Simulation summary

Crystal  Symmetry  System  Functional  Remark  Result
cubic double perovskite Sr$_{2}$AlNbO$_{6}$  -  substitutional Sc on the Nb site, 1/4 substitution  TM  doubtful: the moment doesn't fit the electron count, so bands are partly filled on this k-mesh  total spin moment m$_{s}$ of the cell 1.332 Bohr magnetons; largest on-site spin moment 0.105 Bohr magnetons
CaYSe2F  P4/nmm  (100) surface, 5.9 Å film  HSE06  doubtful: the cell's symmetry or starting geometry may have kept it from a lower structure  theoretical energy gap 0.32 eV
Ca$_{2}$Pd$_{4}$Ge$_{3}$Si  C222, #21  substitutional La on the Ca site, 1/6 substitution  PBEsol  -  energy of substitution -0.84 eV
ZrIrSn  P-62c, #190  substitutional In on the Sn site, 1/12 substitution  HSE06  -  DOS near E$_{F}$ (about ±0.4 eV) 0.259 states/eV per atom
CdZn$_{4}$Se$_{2}$Te$_{3}$  Cm, #8  (010) facet, 4.2 Å thick film  vdW-DF2  -  VBM depth below vacuum 5.77 eV
Co$_{2}$P$_{2}$O$_{7}$  P2$_{1}$/c, #14  (010) facet, 4.8 Å thick film  r²SCAN  not the ground state  CBM depth below vacuum 4.98 eV
La$_{2}$InGe  Amm2, #38  (010) facet, 9.2 Å thick film  PBEsol  -  surface energy γ 1.11 J/m^2
Pd4Au5  Immm  -  EAM (force field)  -  mean atomic volume 16.0 A^3/atom
Ti2Ir3Rh3  P-6m2  neutral Ir-on-Rh antisite, 24-atom cell  r²SCAN  -  DOS near E$_{F}$ (about ±0.4 eV) 0.751 states/eV per atom
Zr$_{5}$RuCo$_{4}$  P4/mmm, #123  (110) facet, 9.0 Å thick film  MACE-MPA-0 (machine-learned potential)  -  surface energy γ 1.55 J/m^2
RhIn$_{3}$  Pnma, #62  -  PBEsol  -  mean atomic volume 20.3 A^3/atom
BeP$_{2}$  P4$_{1}$2$_{1}$2, #92  (001) facet, 4.2 Å thick film  MGGAC  -  theoretical smallest valence-to-conduction band gap at the same k-point 2.416 eV
Ru$_{3}$PtNi$_{3}$Ge$_{4}$  P3m1, #156  neutral O interstitial defect, 33-site supercell  HSE12s  -  DOS near E$_{F}$ (about ±0.4 eV) 0.409 states/eV per atom
MgZnO2  P4/nmm  Cu substituting for Zn, 1 in 8  MS0  -  total spin moment m$_{s}$ of the cell 1 Bohr magnetons; largest on-site spin moment 0.693 Bohr magnetons
FeNi$_{2}$  P-62m, #189  -  PBEsol  -  DOS near E$_{F}$ (about ±0.4 eV) 1.011 states/eV per atom; spin polarisation in the vicinity of the Fermi level -37.77 %; largest on-site spin moment 2.652 Bohr magnetons
BaScAuS$_{3}$  P2$_{1}$/m, #11  (010) facet, 9.8 Å thick film  HISS  -  VBM depth below vacuum 5.77 eV
Hf$_{5}$Se$_{7}$Te$_{3}$  P3m1, #156  -  rVV10  -  unit-cell parameter a 3.846 angstrom; length of lattice vector c 32.02 angstrom
Ca$_{4}$GeS$_{5}$  -  (100)-oriented slab, film thickness ~9 Å, plane indexed on the ordered lattice  HSEsol  -  theoretical energy gap 2.87 eV
TiPdAl  P63/mmc  (10-10) surface, 7.7 Å film  r²SCAN  -  DOS near E$_{F}$ (about ±0.2 eV) 0.927 states/eV per atom
Cd$_{2}$Zn$_{2}$STe$_{3}$  Amm2, #38  substitutional Sb on the Te site (site 2 of 2), 1/12 substitution  GAM  -  theoretical gap between the highest occupied and lowest unoccupied levels 0.000 eV
MgAl$_{2}$O$_{4}$  Cmcm, #63  substitutional Pd on the Al site, 1/12 substitution  AM05  -  theoretical largest eigenvalue gap in the neighborhood of the Fermi level 2.333 eV; theoretical gap between the highest occupied and lowest unoccupied levels 0.397 eV
MnPt$_{2}$Se$_{6}$  -  substitutional As on the Se site (next to 1 Mn and 2 Pt) in a sheet, 1/18 substitution  r²SCAN  doubtful: the moment doesn't fit the electron count, so bands are partly filled on this k-mesh  total spin moment m$_{s}$ of the cell 8.5 Bohr magnetons; largest on-site spin moment 3.434 Bohr magnetons
RaCd2P2  I4/mmm  (100) surface, 8.5 Å film  HSE06  -  surface energy γ 0.71 J/m^2
Ti3ZnN  P63/mmc  neutral Ti vacancy, 30-atom cell  HSE06  -  DOS near E$_{F}$ (about ±0.4 eV) 0.392 states/eV per atom
Sc$_{3}$SeS$_{2}$  Immm, #71  (001) facet, 16.7 Å thick film  PBEsol  -  surface energy γ 1.33 J/m^2
Y$_{4}$Pd$_{2}$Ag  R-3m, #166  (10-11) facet, 12.6 Å thick film  BEEF-vdW  doubtful: it includes the strain energy of another functional's geometry  surface energy γ 1.08 J/m^2
YbF3  Pnma  Br substituting for F (2-fold site), 1 in 24  PBEsol  -  relative variation of the volume per atom 5.074 %
Hf$_{4}$C$_{3}$  R-3m, #166  (10-11) facet, 8.5 Å thick film  r²SCAN  -  DOS near E$_{F}$ (about ±0.2 eV) 0.633 states/eV per atom
Ba$_{2}$PdAu$_{3}$Ga$_{4}$  P-4m2, #115  neutral Pd on the Ga site (site 1 of 3), 30-site supercell  r²SCAN  -  DOS near E$_{F}$ (about ±0.4 eV) 0.485 states/eV per atom
ScZr$_{2}$Ni$_{2}$  P4/mbm, #127  -  LDA  -  DOS near E$_{F}$ (about ±0.2 eV) 1.010 states/eV per atom
weberite-type Ag2CoAlF7  -  point defect Cl_F (next to 2 Co), 1/28 substitution  HSE06  doubtful: two programs disagree under PBEsol  theoretical largest eigenvalue gap in the neighborhood of the Fermi level 3.325 eV; theoretical gap between the highest occupied and lowest unoccupied levels 3.325 eV
BiSF  P6$_{3}$mc, #186  -  r²SCAN  -  formation enthalpy -1.35 eV/atom